DFT results

## adsorbed cyclo[CH2CH2CH2CH2CH2] on tetragonal MoSi2(110) with Mo/Si termination
rev-vdW-DF2 results
shortest H-Mo distance (adsorbate H, surface Mo): 2.09 Å
max. C-C bond length (adsorbate): 1.55 Å

## atomic hydrogen adsorbed on the Mo(110) surface with 2.3 preadsorbed acetylacetonate ligands per nm², 1.75 nm² cell, acac: acetylacetonate
rev-vdW-DF2 results
remark: the layer has a lower arrangement that the search missed
shortest H-Mo distance (adsorbate H, surface Mo): 1.89 Å